Simulation summary

With RPBE//r2SCAN+rVV10, we obtain for the reaction Ga(CH3)3(g) → Ga(CH3)2* + CH3* (dissociative adsorption; Ga(CH3)2 goes to the P atom and CH3 to the Ga atom) at two bonded surface atoms (bare Ga and bare P) on clean In0.5Ga0.5P(110) (1.36 nm² cell) (remark: not checked against measurements; one random arrangement of the alloy) an energy of reaction, from isolated reactants to product of -0.37 eV.
With PBEsol ΔSCF on HSE06 geometries, we obtain for a Si atom (bonded to 4 O at 1.61 to 1.62 Å; 5.8 Å into the amorphous SiO2 from the interface) in a stack of SiO2 on Si(001) (model 3) (remark: atoms' shifts narrowly missed their lab check; one small model of the interface; the frozen core made Si's shifts 12% too large in test molecules; includes this model's interface dipole) a Si 2p binding energy shift relative to the average inside the Si layer of 3.87 eV, an initial-state shift ΔE$_B$ of the Si 2p level relative to its mean in the interior of the silicon of 1.51 eV and a core-hole screening contribution to the Si 2p shift with respect to the average line inside the elemental silicon of 2.36 eV.
With DFT (PBEsol), we obtain for TiO$_2$ in the rutile structure ((110) film at 0% biaxial strain, space group I212121, the ideal rutile cell's axes a ≤ b, single domain at 0 K and fixed strain) (remark: the same calculation in r2SCAN+rVV10 missed its lab check; its symmetry isn't settled; undoped rutile TiO2 comes out much too soft) an isotropic average of the static dielectric tensor of 494, an out-of-plane static dielectric constant of 291, a static dielectric constant along a of 292, a b-axis static k value of 292 and a static dielectric constant along c of 900.
Calculations on one CO2 molecule in hydrogenated amorphous silicon carbide (SiC:H) with 42% H (modelled as Si40C44H60) (at one cell's lowest site, centred 1.94 Å from the nearest atom of the undisturbed glass, closest contact C to H 2.09 Å) with r2SCAN on r2SCAN+rVV10 geometries (remark: not checked against measurements; the glass is a bond-switching model; for the intact gas, which may also react with the glass) yield a ΔE$_{sol}$ (free gas → dissolved state, negative if exothermic) of 0.83 eV.
With HSE06 hybrid DFT, we obtain for interstitial Rh in wurtzite GaN [P63mc] (net spin 2 μB at charge +1 and 1 μB at charge 0) a configuration-coordinate difference ΔQ between the q = +1 and q = 0 equilibrium geometries of 11.22 amu^½ Å and a maximum displacement of any atom between the q = +1 and q = 0 geometries of 0.92 Å.
Calculations on the OH + Br⁺ + 2e⁻ channel in the electron ionization of gas-phase HOBr with CCSD(T)//ωB97X-D3(BJ) (remark: not checked against measurements) yield a minimum energy thermochemically required for the reaction at 0 K of 13.74 eV.
With RPBE at r2SCAN's lattice, we obtain for a H interstitial defect in zinc blende Si$_{0.5}$Ge$_{0.5}$ (an ordered alloy, charge -1, C3v symmetry, local vibrational mode: the highest of 3, mainly a stretch of Si-H) (remark: rough, as the stretch pulls hard on its neighbours) a harmonic vibrational frequency (64-site supercell, single k-point) of 1404 cm^-1.
Calculations on the complex formed by a N atom occupying an O lattice site and a Mg atom occupying a Hf lattice site in monoclinic HfO$_2$ [No. 14] (charge +2, spin 1/2, on the O site with 3 Hf at a mean 2.08 Å, about C1 symmetry, nucleus: Mg with 4 O at 1.93 to 2.02 Å and 1 N at 2.03 Å, part of the defect, 2.03 Å from the atom with the most spin) with HSE06 hybrid DFT (remark: the isotropic part lacks core polarization) yield a ²⁵Mg Fermi contact term a$_{iso}$ of -12.2 MHz and a ²⁵Mg axial hyperfine parameter b (A∥ = a + 2b) of -1.59 MHz.
Calculations on a Cl atom (bonded to Zr; accepting an H bond from O; one of 4 alike) of intact adsorbed ZrCl4 on α-cristobalite SiO$_2$ (101) with a trimethylsiloxy grafting density of 2.4 nm⁻² and a surface OH density of 2.4 nm⁻² (coverage 0.61 per nm²) with r2SCAN+rVV10 (remark: one of several forms of this termination) yield a Cl-Zr bond distance of 2.42 Å, a H···acceptor distance of the hydrogen bond accepted from O of 2.52 Å and a z − z(top heavy atom of the adsorbate-free surface) of -1.3 Å.
With HSE06 ΔSCF on r2SCAN geometries, we obtain for a-In–Ga–Zn–O with cation ratio In:Ga:Zn = 4:1:1 (defect-free, quenched sample 1) (remark: such values missed their lab check; a learned potential made the glass) a mean O 1s − In 3d core-level binding energy difference minus that of crystalline In$_2$O$_3$ of -0.03 eV, a shift in mean XPS binding energy difference (O 1s − Ga 2p), referenced to crystalline β-phase Ga$_2$O$_3$ of -0.41 eV and a mean O 1s − Zn 2p core-level binding energy difference minus that of crystalline ZnO of -0.48 eV.
Calculations on the gas-phase reaction SiHCl3 → SiCl3 + H with a collision-limit estimate on ωB97M-V//PBE0-D3(BJ) (remark: not checked against measurements) yield a log10(k∞,max/s⁻¹) at 200 °C of -25.9, a log10(k∞,max/s⁻¹) at 300 °C of -18.4 and a log10(k∞,max/s⁻¹) at 400 °C of -13.2.
Calculations on an isolated neutral O–Bi atom pair (lowest electronic state found, spin-unrestricted) with scalar-relativistic r2SCAN yield a spin-squared expectation value ⟨S²⟩ at 1.8 Å of 0.76.
With r2SCAN meta-GGA, we obtain for a Ga atom (bonded to 4 O and 1 H; to 5 O without the defect; 1.82 Å from the defect) at an O vacancy holding one H (charge +1; as H on metal; the missing O was bonded to 1 In, 1 Ga and 1 Zn; nearest metals Ga at 1.8 Å, Zn at 1.9 Å, In at 2.2 Å, Zn at 3.2 Å and Ga at 3.2 Å) in amorphous phase of InGaZnO$_4$ (270 K/ps quench) (remark: not checked against measurements; a learned potential made the glass; without the cell's charged background, about 0.2 eV higher per unit of positive charge; with the core hole its sign may differ) a Ga 1s binding energy shift without final-state effects, relative to the Ga average in the defect-free film of 0.41 eV and a Ga 1s BE shift (initial state only, same atom, defective minus pristine) of 0.60 eV.
With r2SCAN with semicore states, we obtain for a Zn atom (bonded to 4 O at 1.91 to 2.08 Å) in amorphous In-Zn-O with In:Zn = 1:3 (defect-free, quenched sample 3) (remark: such values missed their lab check; a learned potential made the glass) a C_Q (e²qQ/h) of ⁶⁷Zn of 21.5 MHz.
Calculations on a Cu atom occupying a W lattice site in WC [No. 187] with r2SCAN meta-GGA yield a partial charge on copper from Bader analysis of 0.49 e, a local magnetic moment on Cu of 0.0 μ_B, a V$_{rel}$ of -0.8 Å³, a shortest Cu-C interatomic distance of 2.28 Å and a shortest Cu-W interatomic distance of 2.79 Å.
With r2SCAN+rVV10, we obtain for 1,3-dimethylimidazol-2-ylidene adsorbed on bare Ru(0001) (coverage 0.99 per nm², intact) a Q$_{Bader}$(adsorbate), net of -0.50 e and an adsorption-induced work function change of -1.55 eV.
Calculations on off-center B_Ni in NiSi [No. 62] with r2SCAN meta-GGA (remark: not checked against measurements) yield a formation energy relative to the most stable B site in the extreme Ni-rich limit, where a native defect has zero formation energy of 2.96 eV, a formation energy relative to the most stable B site in the extreme Si-rich limit, where a native defect has zero formation energy of 0.00 eV and a formation energy relative to the most stable B site, at the midpoint of the chemical potential range of 0.85 eV.
Calculations on Y-doped m-HfO$_2$ (P21/c), 6.25 cat% Y, with 1.56% compensating O vacancies (clamped to the polar phase's (001) plane at -3% biaxial strain, in its own lowest orientation, one quasi-random Hf30Y2O63 cell) with r2SCAN meta-GGA (remark: not checked against measurements) yield an average low-frequency dielectric constant at constant strain of 16.5, an ε$_⊥$ at constant strain (long axis ∥ film normal, twofold axis in the film plane) of 14.6, a mean optical dielectric constant of 4.54, a minimum principal static dielectric constant (clamped, constant strain) of 14.2, an intermediate principal low-frequency dielectric constant at constant strain, ionic plus electronic of 17.2 and a highest principal component of the static clamped-strain permittivity of 18.2.
With TASK, we obtain for model 2 of the a-SiO$_2$/a-InGaZnO$_4$ interface with a nearby O vacancy and added H (0.5 Å into the amorphous SiO2 from interface 2) (remark: one site in one model; shallow levels aren't counted; the passivant doesn't stay bonded at the defect; its depth differs with its charge) an equilibrium trap charge state with E$_F$ at E$_v$ of a-InGaZnO$_4$ of 3 e and a stable charge state with the Fermi level at the conduction band minimum of a-InGaZnO$_4$ of 1 e.
With HSE06 on r2SCAN geometries, we obtain for a Zn atom (bonded to 4 O; 3.50 Å from the defect) at an O vacancy holding one H (charge +1; as H on metal; the missing O was bonded to 3 Ga; nearest metals Ga at 1.7 Å, Ga at 2.0 Å, Ga at 2.7 Å, Zn at 3.2 Å and Zn at 3.2 Å) in amorphous Ga-Zn-O with Ga:Zn = 1:1 (remark: such values missed their lab check; a learned potential made the glass) a C_Q (e²qQ/h) of ⁶⁷Zn of 16.6 MHz.
Calculations on W diffusing interstitially in Ta$_2$AlC [No. 194] with r2SCAN meta-GGA yield a μ(W) in the lowest-energy state of 0.0 μ_B, a relaxation volume Ω$_{rel}$ of the lowest-energy state of 15.5 Å³, a closest W-Al contact in the lowest-energy structure of 2.39 Å and a closest W-Ta contact in the lowest-energy structure of 2.67 Å.
With LAK on r2SCAN geometries, we obtain for heavily nitrogen-doped 3C-SiC (F-43m, doping concentration 3.0×10²¹ cm⁻³, 6.25% C-site substitution) (periodic array of neutral dopants, at the undoped r2SCAN lattice, no spin-orbit coupling) (remark: not checked against measurements) a number of free electrons per dopant atom of 1.
With DD-RSH-CAM, we obtain for a N atom occupying an O lattice site in cubic Dy$_2$O$_3$ a nearest-neighbour distance d$_{NN}$ of N (neighbour: O), charge +3 of 1.23 Å, an off-centre displacement of the N atom at charge +3 of 1.16 Å, a nearest-neighbour distance d$_{NN}$ of N (neighbour: O), charge +2 of 1.37 Å, an off-centre displacement of the N atom at charge +2 of 0.97 Å, a nearest-neighbour distance d$_{NN}$ of N (neighbour: Dy), charge 0 of 2.29 Å and an off-centre displacement of the N atom at charge 0 of 0.09 Å.
Calculations on the reaction Zn(hfac)2* + 2 H* (on O) → Zn vacancy holding 2 H + Zn(hfac)2(g) at a top Zn atom (originally bonded to 3 O) on clean wurtzite ZnO(10-10) surface (1.34 nm² cell) with r2SCAN+rVV10 (remark: not checked against measurements; a state may be metastable; a structure isn't fully relaxed; crowded by its periodic images) yield a desorption energy of the volatile etch product of 3.31 eV.